C₄₂F₂₈ [P1̄, triclinic]; HSE06+D3; volume per atom 12.4 Å³ per atom
Ti2Al3Ir3 [R-3m]; PBEsol; bulk modulus B0 191 GPa
ZrNbAg₁₂Sb₂ [I4/mmm, tetragonal], using the ZrNbPd₁₂Sb₂ cell parameters; r2SCAN; density of states within about 0.4 eV of the Fermi energy 0.567 states/eV per atom; Hill shear modulus 36.55 GPa; VRH Young's modulus 103.9 GPa; c11 233.4 GPa; c12 216.2 GPa; c13 202.9 GPa
Ba2SrCl6 [P-62m]; HSE06; computed smallest direct gap 5.742 eV; Hill shear modulus 15.94 GPa; VRH Young's modulus 41.75 GPa; c11 58.85 GPa; c12 31.40 GPa; c13 24.22 GPa
Mg₂SOCl₂ [C2, monoclinic]; rev-vdW-DF2 (remark: doubtful); electron effective mass 0.49 mₑ
Ag3VO4 [P-43m], on the lattice of Ag3PO4; HSE12s; computed band gap Eg 1.81 eV
HfTa₄W₅ [P4/mmm, tetragonal], +3.6% shear deformation between [100] and [001]; PBEsol; density of states within about 0.2 eV of the Fermi energy 0.864 states/eV per atom; E_strain 6.103 meV atom⁻¹; shear stress 3.065 GPa
HfGaB₄ [Immm, orthorhombic], using the AlGaB₄ cell parameters; r2SCAN; density of states within about 0.2 eV of the Fermi energy 0.172 states/eV per atom